Calculated properties

[BEEF-vdW] Ag6InGe (Fmmm): calculated electronic band gap = 0.00 eV
[hybrid DFT (HSE06)] Cu2CoAlO4 (P-3m1): calculated electronic band gap = 2.66 eV
[DFT (r2SCAN)] InGa3AsBi3 (Amm2), on the lattice of InGa3AsSb3: calculated electronic band gap = 0.00 eV
[PBEsol+D3] BaZn2 (C2/c): calculated electronic band gap = 0.00 eV